{"formula": "orthorhombic TiSm2O5", "case": "at 300 K", "xc": "DFT-r2SCAN", "lattice thermal conductivity [W/m-K]": 6.8, "kL (no isotope scattering) [W/m-K]": 6.9, "phonon thermal conductivity κph in grains of size 100 nm [W/m-K]": 3.9, "phonon thermal diffusivity Dph [mm²/s]": 3.0, "CV [MJ/(m³ K)]": 2.28, "heat-capacity-weighted mean anharmonic linewidth relative to frequency (%)": 2.2}
{"formula": "vanadium(III) chloride", "sg": "No. 2", "case": "at 300 K", "xc": "r2SCAN+U+rVV10", "lattice thermal conductivity [W/m-K]": 4.3, "kL (no isotope scattering) [W/m-K]": 4.3, "phonon thermal conductivity κph in grains of size 100 nm [W/m-K]": 3.1, "phonon thermal diffusivity Dph [mm²/s]": 2.6, "CV [MJ/(m³ K)]": 1.63, "heat-capacity-weighted mean anharmonic linewidth relative to frequency (%)": 2.0}
{"formula": "CuYSeS", "sg": "No. 156", "case": "at 300 K", "xc": "DFT-r2SCAN", "phononic part of the thermal conductivity for heat flow along the crystallographic a axis [W/m-K]": 3.8, "lattice thermal conductivity along the b axis [W/m-K]": 3.8, "c-axis phonon thermal conductivity kph [W/m-K]": 2.8}
{"formula": "WDyO4Cl", "sg": "No. 12", "case": "at 300 K", "xc": "DFT-r2SCAN", "lattice thermal conductivity [W/m-K]": 1.8, "kL (no isotope scattering) [W/m-K]": 1.8, "phonon thermal conductivity κph in grains of size 100 nm [W/m-K]": 1.5, "phonon thermal diffusivity Dph [mm²/s]": 0.94, "CV [MJ/(m³ K)]": 1.89, "heat-capacity-weighted mean anharmonic linewidth relative to frequency (%)": 4.4}
{"formula": "Bi2Ca2Sr2O", "sg": "No. 139", "case": "at 300 K", "xc": "r2SCAN+rVV10", "lattice thermal conductivity [W/m-K]": 3.1, "kL (no isotope scattering) [W/m-K]": 3.1, "phonon thermal conductivity κph in grains of size 100 nm [W/m-K]": 2.1, "phonon thermal diffusivity Dph [mm²/s]": 2.3, "CV [MJ/(m³ K)]": 1.39, "heat-capacity-weighted mean anharmonic linewidth relative to frequency (%)": 3.4}
{"formula": "NaSi2N3", "sg": "No. 36", "case": "at 600 K", "xc": "DFT-r2SCAN", "phononic part of the thermal conductivity for heat flow along the crystallographic a axis [W/m-K]": 16, "lattice thermal conductivity along the b axis [W/m-K]": 17, "c-axis phonon thermal conductivity kph [W/m-K]": 19}
{"formula": "PrBS3", "sg": "No. 33", "case": "at 600 K", "xc": "DFT-r2SCAN", "lattice thermal conductivity [W/m-K]": 0.84, "kL (no isotope scattering) [W/m-K]": 0.85, "phonon thermal conductivity κph in grains of size 100 nm [W/m-K]": 0.73, "phonon thermal diffusivity Dph [mm²/s]": 0.45, "CV [MJ/(m³ K)]": 1.87, "heat-capacity-weighted mean anharmonic linewidth relative to frequency (%)": 5.5}
{"formula": "Pd2Sr3O6", "sg": "No. 15", "case": "at 600 K", "xc": "DFT-r2SCAN", "lattice thermal conductivity [W/m-K]": 2.6, "kL (no isotope scattering) [W/m-K]": 2.6, "phonon thermal conductivity κph in grains of size 100 nm [W/m-K]": 2.2, "phonon thermal diffusivity Dph [mm²/s]": 0.94, "CV [MJ/(m³ K)]": 2.78, "heat-capacity-weighted mean anharmonic linewidth relative to frequency (%)": 3.3}
{"formula": "AgBi2RuO6", "sg": "R3", "case": "at 300 K", "xc": "DFT-r2SCAN", "lattice thermal conductivity [W/m-K]": 1.2, "kL (no isotope scattering) [W/m-K]": 1.2, "phonon thermal conductivity κph in grains of size 100 nm [W/m-K]": 1.1, "phonon thermal diffusivity Dph [mm²/s]": 0.50, "CV [MJ/(m³ K)]": 2.48, "heat-capacity-weighted mean anharmonic linewidth relative to frequency (%)": 8.0}
{"formula": "Cu2MgSiSe4", "sg": "I-42m", "case": "at 300 K", "xc": "DFT-r2SCAN", "lattice thermal conductivity [W/m-K]": 4.6, "kL (no isotope scattering) [W/m-K]": 4.6, "phonon thermal conductivity κph in grains of size 100 nm [W/m-K]": 2.2, "phonon thermal diffusivity Dph [mm²/s]": 2.6, "CV [MJ/(m³ K)]": 1.74, "heat-capacity-weighted mean anharmonic linewidth relative to frequency (%)": 2.2}
{"formula": "AlSr3As3", "sg": "No. 64", "case": "at 600 K", "xc": "r2SCAN+rVV10", "phononic part of the thermal conductivity for heat flow along the crystallographic a axis [W/m-K]": 0.98, "lattice thermal conductivity along the b axis [W/m-K]": 0.88, "c-axis phonon thermal conductivity kph [W/m-K]": 1.1}
{"formula": "CdDyCsSe3", "sg": "No. 63", "case": "at 600 K", "xc": "r2SCAN+rVV10", "phononic part of the thermal conductivity for heat flow along the crystallographic a axis [W/m-K]": 0.96, "lattice thermal conductivity along the b axis [W/m-K]": 0.32, "c-axis phonon thermal conductivity kph [W/m-K]": 0.73}
{"formula": "BiLaO3", "sg": "No. 62", "case": "at 300 K", "xc": "DFT-r2SCAN", "lattice thermal conductivity [W/m-K]": 3.5, "kL (no isotope scattering) [W/m-K]": 3.5, "phonon thermal conductivity κph in grains of size 100 nm [W/m-K]": 2.7, "phonon thermal diffusivity Dph [mm²/s]": 1.6, "CV [MJ/(m³ K)]": 2.10, "heat-capacity-weighted mean anharmonic linewidth relative to frequency (%)": 2.7}
{"formula": "infinite-layer CuCaO2", "case": "at 300 K", "xc": "DFT-r2SCAN", "lattice thermal conductivity [W/m-K]": 10, "kL (no isotope scattering) [W/m-K]": 11, "phonon thermal conductivity κph in grains of size 100 nm [W/m-K]": 8.3, "phonon thermal diffusivity Dph [mm²/s]": 3.5, "CV [MJ/(m³ K)]": 2.97, "heat-capacity-weighted mean anharmonic linewidth relative to frequency (%)": 2.9}
{"formula": "WLu2O6", "sg": "No. 13", "case": "at 300 K", "xc": "DFT-r2SCAN", "lattice thermal conductivity [W/m-K]": 5.1, "kL (no isotope scattering) [W/m-K]": 5.1, "phonon thermal conductivity κph in grains of size 100 nm [W/m-K]": 3.2, "phonon thermal diffusivity Dph [mm²/s]": 1.9, "CV [MJ/(m³ K)]": 2.65, "heat-capacity-weighted mean anharmonic linewidth relative to frequency (%)": 2.0}
{"formula": "InCdPSe", "sg": "No. 160", "case": "at 600 K", "xc": "r2SCAN+rVV10", "lattice thermal conductivity [W/m-K]": 4.0, "kL (no isotope scattering) [W/m-K]": 4.0, "phonon thermal conductivity κph in grains of size 100 nm [W/m-K]": 2.4, "phonon thermal diffusivity Dph [mm²/s]": 2.6, "CV [MJ/(m³ K)]": 1.52, "heat-capacity-weighted mean anharmonic linewidth relative to frequency (%)": 3.7}